Crystal, Space group, System, Functional, "B vibrational energy ħω (lowest of three modes, frozen host lattice) [meV]", Energy quantum of the second-highest of the three localised boron vibrations with the host held fixed [meV], Highest B vibrational frequency ħω in the rigid-lattice approximation [meV]
Ni2Si (dinickel silicide), "Pnma, No. 62", "boron trapped by the silicon vacancy, B at a site neighboring 9 Ni", r²SCAN, 33, 45, 55
MoN (molybdenum mononitride), "Pnma, No. 62", "B interstitial, lowest-energy site, kick-out configuration with B on the N site, B coordinated by 1 N, host N displaced from lattice sites", r²SCAN, 57, 68, 142